Calculations on TaW2Si6 [C222] with DFT (PBEsol) yield a DOS within ~0.2 eV of EF of 0.244 states/eV per atom, a Hill-averaged shear modulus GH of 162.8 GPa, a polycrystalline Young's modulus (Hill) of 392.3 GPa, a Poisson's ratio (Voigt–Reuss–Hill average) of 0.204, a longitudinal acoustic velocity (polycrystalline average) of 6.715 km s⁻¹ and a polycrystalline transverse sound velocity of 4.093 km s⁻¹. With r2SCAN-L, we obtain for InAl2NAs2 [Cm] (at 12 GPa) a DOS within ~0.2 eV of EF of 0.070 states/eV per atom. With AM05, we obtain for LaSc4 [I4/mmm] (+1.2% uniaxial strain along [001]) a DOS within ~0.2 eV of EF of 1.867 states/eV per atom. Calculations on HfZrGe2 [R-3m] with hybrid DFT (HSE06) yield a DOS within ~0.2 eV of EF of 0.192 states/eV per atom and an average vF of 6.340 10⁵ m/s. With rev-vdW-DF2, we obtain for Sn3Si6C [Imm2] a DOS within ~0.2 eV of EF of 0.127 states/eV per atom. Calculations on VC [Cmcm] with DFT (PBEsol) yield a DOS within ~0.2 eV of EF of 0.511 states/eV per atom and an average vF of 4.642 10⁵ m/s. With TASK, we obtain for CeAu2Cd [Fm-3m] a DOS within ~0.2 eV of EF of 1.095 states/eV per atom, a spin polarisation in the vicinity of the Fermi level of 41.81 % and a maximum spin magnetic moment on a single atom of 0.921 Bohr magnetons. With LAK, we obtain for LaP2O4I [P4/mmm] a DOS within ~0.2 eV of EF of 0.276 states/eV per atom. With DFT (LDA), we obtain for VCr2 [I4/mmm] a DOS within ~0.2 eV of EF of 0.479 states/eV per atom and an average vF of 5.836 10⁵ m/s. Calculations on W3N [P6322] with rev-vdW-DF2 yield a DOS within ~0.2 eV of EF of 0.542 states/eV per atom. Calculations on Nb3B4 [Immm] with vdW-DF-cx yield a DOS within ~0.2 eV of EF of 0.302 states/eV per atom. Calculations on In5PAs2Sb2 [C2/m] with r2SCAN+SOC yield a DOS within ~0.2 eV of EF of 0.454 states/eV per atom. With DFT (PBEsol), we obtain for YIn2S3 [P-3m1] (on the lattice of YSc2S3) a DOS within ~0.2 eV of EF of 0.520 states/eV per atom. With DFT (r2SCAN), we obtain for ZnSbAs2 [Cm] a DOS within ~0.2 eV of EF of 0.337 states/eV per atom. With DFT (r2SCAN), we obtain for ZrNbN2 [Pmma] a DOS within ~0.2 eV of EF of 0.428 states/eV per atom. With DFT (PBEsol), we obtain for Hf2TiAl [Fm-3m] a DOS within ~0.2 eV of EF of 1.248 states/eV per atom, an average vF of 2.220 10⁵ m/s, a spin polarisation in the vicinity of the Fermi level of 12.45 %, a Hill-averaged shear modulus GH of 27.27 GPa, a polycrystalline Young's modulus (Hill) of 75.68 GPa and a C11 of 120.1 GPa. With hybrid DFT (HSE06), we obtain for Cd2Sn2SSe2Te [Pmm2] (on the lattice of Sn2Pb2SSe2Te) a DOS within ~0.2 eV of EF of 0.165 states/eV per atom. With rev-vdW-DF2, we obtain for Co3Ag2Ni [C2/m] a DOS within ~0.2 eV of EF of 1.053 states/eV per atom, a spin polarisation in the vicinity of the Fermi level of -66.92 % and a maximum spin magnetic moment on a single atom of 1.663 Bohr magnetons. Calculations on Pt4Zn [I4/m] with MS-PBEl yield a DOS within ~0.2 eV of EF of 1.060 states/eV per atom. With DFT (PBEsol), we obtain for YZrF6 [Fm-3m] a DOS within ~0.2 eV of EF of 0.849 states/eV per atom, a Hill-averaged shear modulus GH of 22.07 GPa, a polycrystalline Young's modulus (Hill) of 60.86 GPa, a C11 of 224.8 GPa, a C12 of 13.32 GPa and a C44 of 0.82 GPa. With DFT (r2SCAN), we obtain for LaTiP2 [R-3m] a DOS within ~0.2 eV of EF of 0.543 states/eV per atom and an average vF of 4.211 10⁵ m/s. Calculations on Zr4C2SbS [P-6m2] with hybrid DFT (HSE06) yield a DOS within ~0.2 eV of EF of 0.292 states/eV per atom. Calculations on Ni3Sn [I4/mmm] with optB88-vdW yield a DOS within ~0.2 eV of EF of 0.691 states/eV per atom and an average vF of 3.795 10⁵ m/s. With DFT (r2SCAN), we obtain for In2Sb [C2/m] a DOS within ~0.2 eV of EF of 0.482 states/eV per atom.